First-principles data

double perovskite La$_2$CoPtO$_6$(010) surface, 5.8 Å film by HISS -> theoretical electronic band gap 1.91 eV
MgMnSi (space group P4/nmm) by DFT-HSE06 -> theoretical electronic band gap 0.00 eV
Mo2Ir3B5 (space group Imm2) by DFT-r2SCAN -> lattice constant a 2.884 Å, b 15.64 Å, lattice constant c 4.702 Å
Sr$_2$RuRhO$_6$ (space group R-3, no. 148), neutral O vacancy, 30-atom cell, from the pure elements by DFT-PBEsol -> formation energy 3.11 eV
TeSe2 (space group C2) by HSE06+D3 -> lattice constant a 8.019 Å, b 4.377 Å, lattice constant c 5.208 Å, density 5.189 g/cm^3, ⟨d$_{NN}$⟩ 2.441 Å, conventional unit-cell parameter β 91.43 degrees
Ti3AlC (space group Pm-3m), Sc substituting for Ti, 1 in 24 by DFT-PBEsol -> N(E) within ~0.4 eV of E$_F$ 0.641 states/eV per atom
TiMo(010) surface (space group Pmmn, no. 59), 7.9 Å film by PET-OMAD-S (machine-learned potential) -> surface energy γ 2.69 J/m²
TaMoSi$_2$C$_4$(11-20) surface (space group P3m1, no. 156), 6.3 Å film by DFT-HSE06 (remark: doubtful: it includes the strain energy of another functional's geometry) -> surface energy γ 2.08 J/m²
beta-Mn-type Mo$_3$Al$_2$C, Hg at the Al position, 1 in 8 by DFT-PBEsol -> N(E) within ~0.4 eV of E$_F$ 0.632 states/eV per atom
V$_4$In$_2$CN(10-10) surface (space group P-3m1, no. 164), 5.2 Å film by DFT-PBEsol -> N(E) within ~0.2 eV of E$_F$ 0.892 states/eV per atom, spin polarization near the Fermi level 12.45 %, maximum atom-resolved spin moment 1.055 μ_B
cubic rubidium hexaiodopalladate, Cs at the Rb position, 1 in 8 by DFT-HSE06 -> energy of substitution -0.20 eV
ZrCu2Zn (space group Fm-3m), (110) surface, 4.3 Å film by WC (remark: doubtful: it includes the strain energy of another functional's geometry) -> surface energy γ 2.09 J/m²
TiNbMo$_4$Ru$_2$(11-20) surface (space group R-3m, no. 166), 4.4 Å film by HISS -> N(E) within ~0.2 eV of E$_F$ 0.667 states/eV per atom
BeCu (space group Pm-3m), Fe substituting for Be, 1 in 16 by DFT-PBEsol -> N(E) within ~0.4 eV of E$_F$ 0.324 states/eV per atom, spin polarization near the Fermi level -20.63 %, total magnetic moment per cell 1.256 μ_B, maximum atom-resolved spin moment 1.752 μ_B
V$_2$SeS$_3$N$_6$Cl$_4$ (space group P1, no. 1) by r2SCAN+D3(BJ) -> volume 18.4 Å^3/atom
Co$_2$Pt$_5$Ni$_3$ (space group C2/m, no. 12) by DFT-r2SCAN (remark: without LO-TO splitting) -> highest Γ-point phonon frequency 239 cm⁻¹
CaMg$_4$NbO$_6$ (space group C2/m, no. 12) by DFT-r2SCAN -> density 4.305 g/cm^3, ⟨d$_{NN}$⟩ 2.066 Å, lattice constant a 5.324 Å, b 9.490 Å, lattice constant c 5.336 Å, conventional unit-cell parameter β 111.0 degrees
Ca$_4$Fe$_4$P$_4$C$_3$N (space group I4mm, no. 107) by DFT-HSE06 -> N(E) within ~0.4 eV of E$_F$ 0.270 states/eV per atom, spin polarization near the Fermi level 0.75 %, maximum atom-resolved spin moment 2.468 μ_B, CaFePN–CaFePC mixing energy (P4/nmm endmembers as reference) -34.16 meV/atom
Ta$_8$B$_3$P (space group P422, no. 89) by PET-MAD-S 1.6 (machine-learned potential) -> shear modulus (VRH average) 145.7 GPa, Young's modulus (Voigt–Reuss–Hill average) 356.6 GPa, highest Γ-point phonon frequency of the simulation cell 568.9 cm⁻¹, Ta$_2$B–Ta$_2$P mixing energy (I4/mcm endmembers as reference) -41.86 meV/atom, VRH Poisson's ratio 0.224, polycrystalline P-wave velocity 5.239 km/s
Sn$_5$Ge$_2$Si$_5$ (space group P3m1, no. 156), P at the Si position (site 5 of 5), 1 in 15 by SCAN+rVV10 (remark: doubtful: it includes the strain energy of another functional's geometry) -> energy of substitution 0.48 eV
SrCuMnSe$_3$(010) surface (space group P2$_1$/m, no. 11), 7.8 Å film by BEEF-vdW -> theoretical electronic band gap 0.00 eV
Hg3Zn2Te5 (space group Imm2), (100) surface, 4.5 Å film by optB88-vdW (remark: doubtful: it includes the strain energy of another functional's geometry) -> surface energy γ 0.25 J/m²
W2Mo3S2Se8 (space group Cm) by HSE12s (remark: doubtful: the k-points may have missed a band edge, or a crossing of bands) -> theoretical smallest valence-to-conduction band gap at the same k-point 1.971 eV
B2 MnPd (space group Pm-3m, no. 221), Nb at the Pd position, 1 in 16 by AM05 -> N(E) within ~0.4 eV of E$_F$ 0.713 states/eV per atom, spin polarization near the Fermi level 0.43 %, total magnetic moment per cell 1.713 μ_B, maximum atom-resolved spin moment 3.843 μ_B